Computed values

[DFT-PBEsol] clean Si0.75Ge0.25(001)-2×1, band of the symmetric Ge-H stretch of GeH3 bonded to Si (one mode per cell) at the reacting site after the step GeH4(g) → GeH3* + H* (at the two atoms of one dimer (bare Si and bare Si)), 2.4 nm² cell (remark: the product may have lower forms): average bond length for the stretching mode = 1.539 Å